DFT results

With PW6B95-D3(BJ)//ωB97X-D3(BJ), we obtain for the exchange reaction MoHCl4(g) + AlH3(g) → MoH2Cl3(g) + AlH2Cl(g) (remark: not checked against measurements) an enthalpy of reaction at 298 K of -109.0 kJ mol⁻¹.
With ωB97M-V/SMD//B3LYP-D4, we obtain for the aqueous cleavage of the Si-O bond of Si(OSiH3)(CH3)2-OSiH3 (a cluster model of a low-k organosilicate) by H2PO4⁻ (3 further explicit waters, etchant at 1 mol/L, associative path) (remark: this method missed its lab check; no saddle was found, so a constrained structure stands in for it) an electronic energy ΔE of the first TS (formation of the silicon-oxygen bond) with the isolated reactants as zero of 4.2 kJ mol⁻¹.
With harmonic transition-state theory on r2SCAN+rVV10//rev-vdW-DF2, we obtain for PF2* → PF* + F* on Al/Ru-terminated RuAl(110) (remark: the same calculation in rev-vdW-DF2 missed its lab check on barriers; the slab's lower magnetic state isn't used) a 200 °C forward rate constant, log10(k/s⁻¹) of 9.5, a 300 °C forward rate constant, log10(k/s⁻¹) of 10.1, a 400 °C forward rate constant, log10(k/s⁻¹) of 10.5 and a common logarithm of the rate constant of the back reaction in s⁻¹ per site, at 300 °C and unit coverages of 8.4.
Calculations on a bilayer of MoSiGeN4 (N-Ge-N-Mo-N-Si-N from the bottom) on MoSiGeN4 (N-Si-N-Mo-N-Ge-N from the bottom) in AbBcBbA BaAcAaB stacking (atomic planes listed from the bottom, A/B/C for anions and a/b/c for cations) with rev-vdW-DF2 with spin-orbit coupling (remark: not checked against measurements) yield a calculated energy gap of 1.22 eV.
Calculations on a Cl atom (bonded to 2 In of the surface) of reacted SiHCl3 (split into Cl2HSi (on O) and Cl (on In)) on clean (111) facet of bixbyite-structured In2O3 (adsorbate coverage of 0.56 per nm²) with HSE06 ΔSCF on r2SCAN+rVV10 geometries (remark: its lab check passed, but had no case like this; other products may be lower) yield a Cl 2p3/2 BE (vs. E_vac of the adsorbate-free surface, one-point calibration to experiment) of 203.33 eV.
With HSE06-D3(BJ)//r2SCAN+rVV10, we obtain for the reaction SiH2Cl2 → SiH2Cl* + Cl* (dissociative adsorption) on bare monoclinic ZrO2(-111) (1.33 nm² cell) a calculated electronic gap of the thin slab model with its surface states prior to the reaction step of 5.25 eV, a highest occupied level of the slab relative to the vacuum level before the reaction of -7.57 eV, an energy of the slab's lowest unoccupied state relative to the vacuum level before reaction of -2.32 eV and a calculated post-reaction bandgap of the thin slab with surface states included and the products still adsorbed of 4.82 eV.
Calculations on a chromium adatom on platinum (100) with transition-state theory on PBEsol with r2SCAN+rVV10's prefactor (remark: the same calculation in r2SCAN+rVV10 missed its lab check on barriers) yield a rate constant k_hop(25 °C) per path, easiest direction of 4.2e-06 s⁻¹, a rate constant k_hop(100 °C) per path, easiest direction of 0.017 s⁻¹, a rate constant k_hop(250 °C) per path, easiest direction of 230 s⁻¹ and a rate constant k_hop(400 °C) per path, easiest direction of 44000 s⁻¹.
Calculations on an O atom (bonded to 2 Si at 1.61 to 1.67 Å with an angle of 131°; 3.1 Å from the defect's centre; 1.5 Å into the amorphous SiO2 from the interface) at a Si dangling bond (backed by two Si and one Ge, a centre of the Pb family) (charge -1; 0.7 Å into the Si0.5Ge0.5 from the interface) in a stack of SiO2 on (001)-oriented Si0.5Ge0.5 strained to match the silicon lattice with r2SCAN ΔSCF on HSE06 geometries (remark: atoms' shifts narrowly missed their lab check; one small model of the interface; the alloy is an ordered stand-in) yield an oxygen 1s binding energy minus its average over the interior of the amorphous SiO2 lacking the defect of -1.50 eV.